We ran PBEsol on the (010) surface of In2B2As3Sb (space group Cm) (3.7 Å film) and found that its electron affinity (EA) is 4.06 eV.
When a 2D form of ordered W0.5Mo0.5S0.5Se1.5 is calculated with PBEsol (remark: doubtful), the electron affinity (EA) is 3.88 eV.
When a (001)-cut slab of SnCaBa (~10 Å thick, outermost Ba replaced by Mg) is calculated with HSE06, the electron affinity (EA) is 2.91 eV.
When the ordered AlAs0.5Sb0.5 (010) surface (space group No. 26) (14.4-Å-thick slab) is calculated with HISS, the electron affinity (EA) is 3.90 eV.
We ran HISS on a 2D form of Sn3Zr2S5Se5 (space group No. 8) (2 layers thick) and found that its electron affinity (EA) is 5.87 eV.
When a 2D form of SnTi2Hf2S10 (space group No. 12) (thickness 1 layer) is calculated with r2SCAN+rVV10+SOC, the electron affinity (EA) is 5.70 eV.
We ran HSE06 on the MgSiPAs (010) surface (space group No. 9) (4.1-Å-thick slab) and found that its electron affinity (EA) is 4.03 eV.
When a 2D form of ThNI is calculated with PBEsol+D3(BJ)+SOC, the electron affinity (EA) is 3.26 eV.
We ran PBEsol on the (010) surface of Ag2S3 (space group Fdd2) (12.3 Å film) and found that its electron affinity (EA) is 4.02 eV.
When the (11-20) surface of wurtzite CdO (space group P63mc) (14.5 Å film) is calculated with BLYP, the electron affinity (EA) is 5.12 eV.
When the (010) surface of CaBiO3 (space group P21/c) (12.0 Å film) is calculated with LDA, the electron affinity (EA) is 3.89 eV.
We ran PBEsol on a (10-10)-cut slab of AuCaSb (around 8 Å in thickness) and found that its electron affinity (EA) is 4.20 eV.
When the (100) surface of K2TlPO4 (space group Imm2) (8.5 Å film) is calculated with HISS, the electron affinity (EA) is 2.63 eV.
When the AlAgS2 (100) surface (space group No. 33) (6.6-Å-thick slab) is calculated with LDA, the electron affinity (EA) is 3.86 eV.
When the PdK2S2 (100) surface (space group No. 55) (6.8-Å-thick slab) is calculated with r2SCAN, the electron affinity (EA) is 1.48 eV.
We ran HSEsol on sulfur at the iodine position in a sheet of MnCa2I6 (on 1 of 24 sublattice sites) and found that its electron affinity (EA) is 5.71 eV.